formula; system; functional; nearest-neighbour Cu–Al spacing (minimum) [Å]; nearest-neighbour Cu–Ru spacing (minimum) [Å]; shortest copper-copper distance [Å]; Bader charge q_B of the Cu impurity [e]; expansion normal to the boundary relative to the clean boundary [Å]
Al-site Cu in the Σ5 (310)/[001] symmetric tilt GB of RuAl with the CsCl structure; number of solute atoms per unit GB area = 3.55 nm⁻²; r2SCAN meta-GGA; 2.37; 2.57; 2.98; -0.28; -0.08